## tetragonal AtH2Na3 (No. 139)
r²SCAN results
formation energy per atom: -0.59 eV atom⁻¹

## tetragonal InMnNNi2 (No. 123)
r²SCAN results
formation energy per atom: -0.21 eV atom⁻¹

## Hf3FeGe3 (C2/m)
r²SCAN results
formation energy per atom: -0.60 eV atom⁻¹

## TaNb3In2C2 (P3m1)
r²SCAN results
formation energy per atom: -0.51 eV atom⁻¹

## monoclinic Ga7Pt4Sr3 (No. 12)
r²SCAN results
formation energy per atom: -0.77 eV atom⁻¹

## tetragonal Ba4Cl3H4I (No. 99)
r2SCAN+rVV10 results
formation energy per atom: -1.78 eV atom⁻¹

## orthorhombic GaO5ScSr2
r²SCAN results
formation energy per atom: -3.08 eV atom⁻¹

## Sc8C3O (R-3m)
r²SCAN results
formation energy per atom: -1.00 eV atom⁻¹

## tetragonal MnRh4SnZn2 (No. 123)
r²SCAN results
formation energy per atom: -0.52 eV atom⁻¹

## Pd3Cu4Au4 (Immm)
r²SCAN results
formation energy per atom: -0.09 eV atom⁻¹

## trigonal Cl6CsHoSr (No. 149)
r2SCAN+rVV10 results
formation energy per atom: -2.69 eV atom⁻¹

## trigonal Br6Cs2Th (No. 164)
r2SCAN+rVV10 results
formation energy per atom: -2.09 eV atom⁻¹

## La2Co2SnGeC (Cm)
r²SCAN results
formation energy per atom: -0.49 eV atom⁻¹

## rhombohedral Mg2Zn15Zr2 (No. 166)
r²SCAN results
formation energy per atom: -0.17 eV atom⁻¹

## tetragonal As2BaCuMg (No. 119)
r²SCAN results
formation energy per atom: -0.81 eV atom⁻¹

## Na2TlHgF8 (P-1)
r²SCAN results
formation energy per atom: -2.12 eV atom⁻¹

## Na2InCrS4 (P2/m)
r²SCAN results
formation energy per atom: -1.16 eV atom⁻¹

## monoclinic CsI6In3Tl2 (No. 12)
r2SCAN+rVV10 results
formation energy per atom: -0.76 eV atom⁻¹

## orthorhombic Ir5SiTi2 (No. 55)
r²SCAN results
formation energy per atom: -0.91 eV atom⁻¹

## rhombohedral N8PuSr4Th3 (No. 166)
r²SCAN results
formation energy per atom: -1.47 eV atom⁻¹

## tetragonal AlO7SbSr3 (No. 107)
r²SCAN results
formation energy per atom: -2.77 eV atom⁻¹

## orthorhombic AlInMgY (No. 47)
r²SCAN results
formation energy per atom: -0.42 eV atom⁻¹

## monoclinic Ag2CeRb2Se4 (No. 12)
r2SCAN+rVV10 results
formation energy per atom: -1.25 eV atom⁻¹

## cubic F12RbTl4 (No. 229)
r²SCAN results
formation energy per atom: -2.10 eV atom⁻¹

## RuV2Te6 (C2/c)
r2SCAN+rVV10 results
formation energy per atom: -0.30 eV atom⁻¹

## monoclinic BaBeLa2S5 (No. 14)
r²SCAN results
formation energy per atom: -2.26 eV atom⁻¹

## cubic As12BaCo4 (No. 204)
r²SCAN results
formation energy per atom: -0.35 eV atom⁻¹

## orthorhombic Ba4O8SbTl (No. 65)
r²SCAN results
formation energy per atom: -2.37 eV atom⁻¹

## K3EuSi3O8(OH)2 (Pnma)
r²SCAN results
formation energy per atom: -2.58 eV atom⁻¹

## orthorhombic CaGaSr (No. 62)
r²SCAN results
formation energy per atom: -0.31 eV atom⁻¹

## tetragonal Al16Ni3Zr4 (No. 123)
r²SCAN results
formation energy per atom: -0.48 eV atom⁻¹

## monoclinic Cl10H30N10ReRu2 (No. 12)
r2SCAN+rVV10 results
formation energy per atom: -0.63 eV atom⁻¹